Simulation summary

Task: estimate the r2SCAN+rVV10 result for the reaction C9H13O3Si* + H2O → SiPh(OMe)3 + OH* at a full inhibitor layer of trimethoxy(phenyl)silane (bound by SiPh(OMe)3 → SiC9H13O3* + ½ H2; 1.3 per nm²) on bare W(110) slab (1.48 nm² supercell) (remark: crowded by its periodic images; some of the layer's molecules broke further as it was packed).
Answer: dTS(H–C) of the bond formed in the reaction 1.64 Å, dTS(O–H) of the bond cleaved in the reaction 1.12 Å, smallest of the 10 scissile carbon–tungsten bond distances at the transition state 2.16 Å, longest carbon–tungsten distance in the transition state among the 10 such bonds broken in the reaction 2.60 Å, shorter of the two scissile oxygen–tungsten bond distances at the transition state 2.28 Å and oxygen–tungsten distance in the transition state for the longer of the two such bonds broken in the reaction 2.81 Å

Q: What does r2SCAN+rVV10 give for the reaction O-H* + Ru(PhEt)(Et-chd) → O-Ru(PhEt)(Et-chd·H)* (Ru(PhEt)(Et-chd) = (1-ethyl-1,4-cyclohexadiene)(ethylbenzene)ruthenium) on wurtzite CoO(0001) with 5.7 bridging OH per nm² (a model of cobalt's native oxide) (1.40 nm² cell) (remark: crowded by its periodic images)?
A: The dTS(H–C) of the bond formed in the reaction is 1.13 Å, the dTS(Ru–O) of the bond formed in the reaction is 3.04 Å, the dTS(O–H) of the bond cleaved in the reaction is 1.90 Å and the lower bound on the imaginary frequency of the transition state is 216 1/cm.